DFT results

As2S2Se (R-3m) by r2SCAN+D3(BJ) -> calculated density 4.612 g cm⁻³, mean nearest-neighbour distance 2.550 Å, a-axis length 3.656 Å, c 27.33 Å, avg. NN distance at the As site (3 neighbors) 2.496 Å
ZnIn4P4Te (No. 160) by SevenNet-0 (machine-learned potential) -> lowest optical phonon frequency at Γ (imaginary shown as negative) 33.65 cm^-1
KNbO3 (Amm2) by mTASK (remark: doubtful) -> hole effective mass (harmonic mean over directions) 1.640 m0
HfPtAu7 (No. 44) by SG4 -> enthalpy of formation -0.22 eV/atom
Cd3In (No. 221), (001)-plane biaxial strain: +1.6% by hybrid DFT (HSE06) -> N(E) within ~0.2 eV of EF 0.299 states/eV per atom, mean Fermi velocity ⟨vF⟩ 16.11 10⁵ m/s
LiMgSc8Au2Zn4 (No. 10) by DFT (PBEsol) -> enthalpy of formation -0.39 eV/atom
CO2 (No. 136), under 0.5 GPa pressure by DD-r2SCANH -> theoretical direct band gap 12.35 eV
VFeCoRh (No. 47) by DFT (PBEsol) -> enthalpy of formation -0.23 eV/atom
SrB2PtO6 (No. 148) by DFT (PBEsol) -> enthalpy of formation -2.12 eV/atom
YInTi2O7 (No. 74) by DFT (r2SCAN) -> atomic volume 11.4 Å³/atom
MgMnCu2N (P4/mmm) by TPSS -> atomic volume 12.4 Å³/atom
LiYI4 (P21/m) by TM (remark: doubtful: it includes the strain energy of another functional's geometry) -> total energy with respect to the P2/m-ordered phase 75.93 meV/atom
IrSeSO8 (Cm) by r2SCAN+D3(BJ) -> enthalpy of formation -0.82 eV/atom
FeCo3 (No. 187) by PET-OMat-S (machine-learned potential) -> atomic volume 10.8 Å³/atom
GaAl4Sb5 (No. 119) by MACE-MPA-0 (machine-learned potential) -> atomic volume 29.9 Å³/atom
CsHg (No. 221) by hybrid DFT (HSE06) -> atomic volume 51.9 Å³/atom